Computed values

Calculations on a surface Co atom (bonded to 9 Co, and to Cl of the adsorbate; 0.1 Å above the adsorbate-free surface's top heavy atom; one of 6 alike) beside reacted AlMeCl2 (split into CH3Al (on Co) and 2 × Cl (on Co)) on pristine cobalt (0001) substrate (coverage 1.19 per nm²) with r²SCAN on r²SCAN+rVV10 geometries (remark: other products may be lower) yield a ground-state QTAIM charge of Co of 0.13 e, a Bader charge on Co in the core-hole state, including the charge of the hole of 0.01 e, a ground-state μ_spin(Co) of 1.86 Bohr magnetons and a Co local magnetic moment (spin part, with core hole) of 0.52 Bohr magnetons.